Simulation summary

At the r2SCAN+rVV10 level, HfCl4 adsorbed on a full inhibitor layer of aniline (bound by aniline → C6H6N* + ½ H2; 2.7 per nm²), less one molecule per cell, on clean (110) facet of W (1.48 nm² surface unit cell) shows a shortest distance from the molecule's Cl to the surface's W of 2.59 Å, a shortest distance from the molecule's Hf to the surface's W of 2.87 Å, a vertical distance of the precursor's Hf above the undisturbed layer's highest heavy atom of 0.1 Å and a Bader net charge of the adsorbate of -0.73 e.